Simulation summary

When MnZn6Ga2 (C2/m) is calculated with r2SCAN meta-GGA, the dNN(Zn–Zn) is 2.68 Å and the nearest-neighbour Mn–Ga distance is 2.71 Å.
When the indium technetium oxide InTc₃O₁₂ (#161) is calculated with r2SCAN meta-GGA, the nearest-neighbour Tc–O distance is 1.67 Å and the nearest-neighbour In–O distance is 2.12 Å.
When Ag4Ga2Al (P-1) is calculated with r2SCAN meta-GGA, the dNN(Ag–Ag) is 2.78 Å, the nearest-neighbour Ag–Al distance is 2.79 Å and the nearest-neighbour Ag–Ga distance is 2.80 Å.
When intermetallic Ni₄CuZn₇ (#2) is calculated with r2SCAN meta-GGA, the nearest-neighbour Ni–Zn distance is 2.47 Å and the nearest-neighbour Cu–Zn distance is 2.53 Å.
When FeAuBr₃Cl (#1) is calculated with r²SCAN+U+rVV10, the nearest-neighbour Fe–Cl distance is 2.18 Å, the nearest-neighbour Fe–Br distance is 2.32 Å and the nearest-neighbour Au–Br distance is 2.43 Å.
When Ca₄BiNSe (#63) is calculated with r²SCAN+rVV10, the nearest-neighbour Ca–N distance is 2.36 Å, the nearest-neighbour Ca–Bi distance is 3.11 Å and the nearest-neighbour Ca–Se distance is 3.15 Å.
We ran r²SCAN+U on the strontium calcium copper fluoride SrCa₂CuF₈ (#2) and found that its nearest-neighbour Cu–F distance is 1.89 Å, its nearest-neighbour Ca–F distance is 2.24 Å and its nearest-neighbour Sr–F distance is 2.38 Å.
We ran r2SCAN meta-GGA on Sc₆AsN₂S₃ (#12) and found that its nearest-neighbour Sc–N distance is 2.24 Å, its nearest-neighbour Sc–S distance is 2.51 Å and its nearest-neighbour Sc–As distance is 2.58 Å.
When TiTaNiAu (P4mm) is calculated with r2SCAN meta-GGA, the nearest-neighbour Ta–Ni distance is 2.58 Å and the nearest-neighbour Ti–Au distance is 2.71 Å.
When the cesium yttrium copper iodide Cs₂YCuI₆ (#12) is calculated with r²SCAN+rVV10, the nearest-neighbour Cu–I distance is 2.57 Å, the nearest-neighbour Y–I distance is 3.00 Å and the nearest-neighbour Cs–I distance is 3.88 Å.
When LaPuCd₂Sb₂O₂ (#99) is calculated with r2SCAN meta-GGA, the nearest-neighbour Pu–O distance is 2.37 Å, the nearest-neighbour La–O distance is 2.45 Å and the nearest-neighbour Cd–Sb distance is 2.89 Å.
When YAsO (#44) is calculated with r2SCAN meta-GGA, the nearest-neighbour Y–O distance is 2.25 Å and the dNN(As–As) is 2.57 Å.
When CaLaON (#57) is calculated with r2SCAN meta-GGA, the nearest-neighbour Ca–O distance is 2.27 Å and the nearest-neighbour La–N distance is 2.42 Å.
We ran r2SCAN meta-GGA on ordered RhGe₀.₇₅Si₀.₂₅ (#6) and found that its nearest-neighbour Rh–Si distance is 2.41 Å and its nearest-neighbour Rh–Ge distance is 2.46 Å.
When Au12Zn5Al2 (C2/m) is calculated with r2SCAN meta-GGA, the nearest-neighbour Au–Al distance is 2.54 Å and the nearest-neighbour Au–Zn distance is 2.65 Å.
When MgZr₃PdPt₂Al₂ (#38) is calculated with r2SCAN meta-GGA, the nearest-neighbour Pd–Al distance is 2.54 Å, the nearest-neighbour Mg–Pd distance is 2.63 Å, the nearest-neighbour Pt–Al distance is 2.71 Å, the nearest-neighbour Zr–Pt distance is 2.80 Å and the nearest-neighbour Zr–Pd distance is 2.84 Å.
We ran r²SCAN+U on Li6NiCo(CO3)2(PO4)2 (Pm) and found that its nearest-neighbour C–O distance is 1.28 Å, its nearest-neighbour P–O distance is 1.52 Å, its nearest-neighbour Li–O distance is 1.88 Å, its nearest-neighbour Ni–O distance is 2.00 Å and its nearest-neighbour Co–O distance is 2.01 Å.
When KBa₂IO₆ (#148) is calculated with r2SCAN meta-GGA, the nearest-neighbour I–O distance is 1.89 Å, the nearest-neighbour K–O distance is 2.53 Å and the nearest-neighbour Ba–O distance is 2.73 Å.
We ran r2SCAN meta-GGA on intermetallic La₂Ni₃AuSn₄ (#115) and found that its nearest-neighbour Ni–Sn distance is 2.51 Å, its nearest-neighbour Au–Sn distance is 2.69 Å and its nearest-neighbour La–Sn distance is 3.38 Å.
When K3Fe2Se4 (Pnma) is calculated with r²SCAN+rVV10, the nearest-neighbour Fe–Se distance is 2.41 Å and the nearest-neighbour K–Se distance is 3.19 Å.
We ran r2SCAN meta-GGA on intermetallic MoCr₅ (#65) and found that its dNN(Cr–Cr) is 2.54 Å and its nearest-neighbour Mo–Cr distance is 2.59 Å.
When intermetallic LaRhPt (#187) is calculated with r2SCAN meta-GGA, the nearest-neighbour Rh–Pt distance is 2.52 Å and the nearest-neighbour La–Rh distance is 3.23 Å.
When ordered Cs₀.₅Rb₁.₅KSb (#156) is calculated with r²SCAN+rVV10, the nearest-neighbour K–Sb distance is 3.55 Å, the nearest-neighbour Rb–Sb distance is 3.75 Å, the nearest-neighbour Cs–Rb distance is 3.77 Å and the dNN(Rb–Rb) is 3.78 Å.
When V₃SiC (#63) is calculated with r2SCAN meta-GGA, the nearest-neighbour V–C distance is 1.99 Å and the nearest-neighbour V–Si distance is 2.46 Å.